Computed values

We ran HSE on tetragonal Ba₂SrTi₂S₆ (space group I4/mmm, No. 139) and found that its largest atomic moment is 0.75 μB, its magnetisation is 0.00 T and its lead of parallel spins over the best other order is -22 meV per magnetic atom.
We ran r²SCAN on hexagonal MgTiNb₂ (space group P6₃/mmc, No. 194) (remark: the magnetic order is undecided) and found that its largest atomic moment is 0.44 μB, its magnetisation is 0.00 T, its size of the spin polarisation at Fermi level is 0.00 % and its lead of parallel spins over the best other order is -1 meV per magnetic atom.
We ran r2SCAN+rVV10 on orthorhombic PtHfIrO₆ (space group Pmn2₁, No. 31) (remark: the magnetic order is undecided) and found that its largest atomic moment is 0.26 μB, its magnetisation is 0.02 T, its size of the spin polarisation at Fermi level is 5 % and its lead of parallel spins over the best other order is 1 meV per magnetic atom.
When trigonal CaZnMnN₂ (space group P3m1, No. 156) is calculated with r²SCAN, the largest atomic moment is 3.63 μB, the magnetisation is 0.00 T and the lead of parallel spins over the best other order is -300 meV per magnetic atom.
We ran r2SCAN+rVV10 on monoclinic CuMgNiCoSe₄ (space group P2₁/m, No. 11) (remark: the magnetic order is undecided) and found that its largest atomic moment is 2.20 μB, its magnetisation is 0.09 T, its size of the spin polarisation at Fermi level is 1 % and its lead of parallel spins over the best other order is -135 meV per magnetic atom.
When CaOs2O6 (space group Pmc21) is calculated with r²SCAN, the largest atomic moment is 0.92 μB, the magnetisation is 0.00 T and the lead of parallel spins over the best other order is -183.6 meV per magnetic atom.
When monoclinic Bi₂IrO₅ (space group C2/c, No. 15) is calculated with r2SCAN+rVV10, the largest atomic moment is 0.31 μB, the magnetisation is 0.00 T and the lead of parallel spins over the best other order is -18 meV per magnetic atom.
We ran r²SCAN on rhombohedral Lu₂CoRu₃ (space group R3̄m, No. 166) and found that its largest atomic moment is 1.53 μB, its magnetisation is 0.10 T, its size of the spin polarisation at Fermi level is 26 % and its lead of parallel spins over the best other order is 30 meV per magnetic atom.
We ran r²SCAN on tetragonal Ba₂NiO₄ (space group I4/mmm, No. 139) (remark: the magnetic order is undecided) and found that its largest atomic moment is 0.70 μB, its magnetisation is 0.09 T, its size of the spin polarisation at Fermi level is 65 % and its lead of parallel spins over the best other order is 0.0 meV per magnetic atom.
Experiment gives CoO (Fm-3m) an ordered moment of 3.8 μB (for Co, bulk). We ran r2SCAN+U on tetragonal CoO (space group P4₂/mmc, No. 131) and found that its largest atomic moment is 2.54 μB, its magnetisation is 0.00 T and its lead of parallel spins over the best other order is -57 meV per magnetic atom.
We ran r²SCAN on monoclinic La₅YGe₄ (space group Cc, No. 9) (remark: the magnetic order is undecided) and found that its largest atomic moment is 0.16 μB, its magnetisation is 0.03 T and its size of the spin polarisation at Fermi level is 12 %.
We ran r²SCAN on Fe8Rh3Pd (space group I4/mmm) and found that its largest atomic moment is 3.28 μB, its magnetisation is 2.06 T, its size of the spin polarisation at Fermi level is 62 % and its lead of parallel spins over the best other order is 15 meV per magnetic atom.
We ran r²SCAN on triclinic TlRuO₄ (space group P1, No. 1) (remark: the magnetic order is undecided) and found that its largest atomic moment is 1.35 μB, its magnetisation is 0.06 T, its size of the spin polarisation at Fermi level is 32 % and its lead of parallel spins over the best other order is -77 meV per magnetic atom.
We ran r2SCAN+rVV10 on monoclinic RuNbO₅ (space group C2, No. 5) and found that its largest atomic moment is 1.17 μB, its magnetisation is 0.00 T and its lead of parallel spins over the best other order is -200 meV per magnetic atom.
When rhombohedral CoPtGa₂O₆ (space group R3̄m, No. 166) is calculated with r2SCAN+U, the largest atomic moment is 2.50 μB, the magnetisation is 0.00 T and the lead of parallel spins over the best other order is -7 meV per magnetic atom.
We ran HSE on monoclinic Lu₂RuO₆ (space group C2/c, No. 15) and found that its largest atomic moment is 0.87 μB, its magnetisation is 0.00 T and its lead of parallel spins over the best other order is -10 meV per magnetic atom.
We ran HSE on monoclinic ErNi₂ScO₅ (space group P2/c, No. 13) (remark: 4f moments left out) and found that its largest atomic moment is 1.70 μB, its magnetisation is 0.00 T and its lead of parallel spins over the best other order is -49 meV per magnetic atom.
When YScTi2Fe6Al2 (space group Pm) is calculated with r²SCAN, the largest atomic moment is 2.56 μB, the magnetisation is 0.00 T and the size of the spin polarisation at Fermi level is 0.00 %.
When monoclinic SnIr₂O₇ (space group C2/c, No. 15) is calculated with r2SCAN+rVV10, the largest atomic moment is 0.31 μB, the magnetisation is 0.00 T, the size of the spin polarisation at Fermi level is 0.00 % and the lead of parallel spins over the best other order is -19 meV per magnetic atom.
We ran r²SCAN on Li2VN2 (space group P42/nmc) (remark: the magnetic order is undecided) and found that its largest atomic moment is 0.81 μB, its magnetisation is 0.00 T, its size of the spin polarisation at Fermi level is 0.00 % and its lead of parallel spins over the best other order is -1 meV per magnetic atom.
We ran r²SCAN on tetragonal LaMn₃AlN₄ (space group P4/mmm, No. 123) and found that its largest atomic moment is 2.85 μB, its magnetisation is 0.00 T and its size of the spin polarisation at Fermi level is 0.00 %.
We ran r2SCAN+rVV10 on hexagonal Ni₃GeS₅ (space group P6₃mc, No. 186) and found that its largest atomic moment is 1.42 μB, its magnetisation is 0.00 T, its size of the spin polarisation at Fermi level is 0.00 % and its lead of parallel spins over the best other order is -123 meV per magnetic atom.
We ran r²SCAN on Hf4Mn2In5 (space group P2/m) and found that its largest atomic moment is 2.83 μB, its magnetisation is 0.23 T, its size of the spin polarisation at Fermi level is 16 % and its lead of parallel spins over the best other order is 5 meV per magnetic atom.
We ran r²SCAN on trigonal Cr₂Si (space group P31m, No. 157) and found that its largest atomic moment is 2.78 μB, its magnetisation is 0.00 T and its size of the spin polarisation at Fermi level is 0.00 %.